Calculated properties

NaVS2 in C2/m, monoclinic was studied in r2SCAN (remark: the magnetic order is undecided), where its max. atomic moment equals 1.79 Bohr magnetons, its saturation magnetisation μ_0M_s equals 0.32 T, its spin polarization ratio at the Fermi energy (absolute value) equals 100 % and its magnetic energy difference ΔE = E_other − EFM (lowest-energy other order) equals 2 meV per magnetic atom. Within r2SCAN+U, LaCu3FeHfTi2O12 in P-1, triclinic is found to have a max. atomic moment of 3.98 Bohr magnetons, a saturation magnetisation μ_0M_s of 0.11 T and a magnetic energy difference ΔE = E_other − EFM (lowest-energy other order) of -22 meV per magnetic atom. MgFe2PdO6 in R3, rhombohedral was studied in r2SCAN+U, where its max. atomic moment equals 3.93 Bohr magnetons, its saturation magnetisation μ_0M_s equals 0.00 T and its magnetic energy difference ΔE = E_other − EFM (lowest-energy other order) equals -158 meV per magnetic atom. W3Si2O12 in C2/c, monoclinic was studied in r2SCAN+U, where its max. atomic moment equals 0.40 Bohr magnetons, its saturation magnetisation μ_0M_s equals 0.00 T and its magnetic energy difference ΔE = E_other − EFM (lowest-energy other order) equals -10 meV per magnetic atom. Within HSE06, KGdS2 in R-3m (remark: the magnetic order is undecided) is found to have a max. atomic moment of 6.99 Bohr magnetons, a saturation magnetisation μ_0M_s of 0.00 T and a magnetic energy difference ΔE = E_other − EFM (lowest-energy other order) of -1 meV per magnetic atom. RbMoF4 in P21/c was studied in r2SCAN, where its max. atomic moment equals 1.61 Bohr magnetons, its saturation magnetisation μ_0M_s equals 0.00 T and its magnetic energy difference ΔE = E_other − EFM (lowest-energy other order) equals -76 meV per magnetic atom. TaV2O6 in P41, tetragonal was studied in r2SCAN+U, where its max. atomic moment equals 1.44 Bohr magnetons, its saturation magnetisation μ_0M_s equals 0.37 T and its magnetic energy difference ΔE = E_other − EFM (lowest-energy other order) equals 6 meV per magnetic atom. IrV2O6 in P21/c, monoclinic was studied in r2SCAN, where its max. atomic moment equals 0.57 Bohr magnetons, its saturation magnetisation μ_0M_s equals 0.13 T, its spin polarization ratio at the Fermi energy (absolute value) equals 52 % and its magnetic energy difference ΔE = E_other − EFM (lowest-energy other order) equals 10 meV per magnetic atom. Experimentally, Fe1.125Te (alloy, P4/nmm) has an ordered moment of 2.07 μB (for Fe, average per Fe, neutron diffraction). Within r2SCAN, Fe9Te8 in Fm-3m, cubic (remark: the magnetic order is undecided) is found to have a max. atomic moment of 3.15 Bohr magnetons, a saturation magnetisation μ_0M_s of 0.00 T and a spin polarization ratio at the Fermi energy (absolute value) of 0.00 %. LiNiCr(PO4)2 in Pmma, orthorhombic was studied in r2SCAN+U, where its max. atomic moment equals 2.38 Bohr magnetons, its saturation magnetisation μ_0M_s equals 0.00 T and its magnetic energy difference ΔE = E_other − EFM (lowest-energy other order) equals -3 meV per magnetic atom. Ba3Mn2O8 (barium manganate(V)) in R-3m, rhombohedral was studied in r2SCAN+U, where its max. atomic moment equals 1.53 Bohr magnetons, its saturation magnetisation μ_0M_s equals 0.00 T and its magnetic energy difference ΔE = E_other − EFM (lowest-energy other order) equals -2 meV per magnetic atom. Tm2Mo2O7 in Cmc21, orthorhombic was studied in r2SCAN+U (remark: 4f moments left out), where its max. atomic moment equals 1.03 Bohr magnetons, its saturation magnetisation μ_0M_s equals 0.00 T and its magnetic energy difference ΔE = E_other − EFM (lowest-energy other order) equals -39 meV per magnetic atom.